Task: estimate the r²SCAN+rVV10 result for wurtzite Al0.75Sc0.25N with Zn on 8.33% of the cation sites and Ti on 8.33% of the cation sites (stress-free, one quasi-random Al28Sc12Ti4Zn4N48 cell).
Answer: open-circuit longitudinal sound velocity along the c axis 8.53 km/s

Q: What does DFT (r2SCAN) give for vacancy-compensated Cr-doped Pca2₁ ZrO2, Cr on 18.8% of cation sites and vacancies on 4.69% of O sites (zero stress, single Zr26Cr6O61 SQS, single domain, axis 1 ∥ long axis, axis 3 ∥ P (fluorite reference)) (remark: not checked against measurements; the polar phase is strongly distorted)?
A: The stiffness coefficient C44 is 73 GPa, the stiffness coefficient C55 is 40 GPa and the stiffness coefficient C66 is 83 GPa.

Q: What does dielectric-dependent range-separated hybrid r²SCAN give for yttrium on the nitrogen site in freestanding monolayer h-BN (remark: the same atoms are lower as another defect; the conduction band edge is a weakly bound state; such values missed their lab check)?
A: The (+1/0) defect level below the bottom of the conduction band is 4.24 eV and the (0/−1) defect level below the bottom of the conduction band is 1.94 eV.

Task: estimate the DFT (r2SCAN) result for HfO2 [P2_1/c, #14] (baddeleyite, a < b < c, β = 100°, uniaxial strain perpendicular to (001), transverse lattice vectors fixed).
Answer: ρv² of the slowest elastic wave at 6.8% elongation 10.5 GPa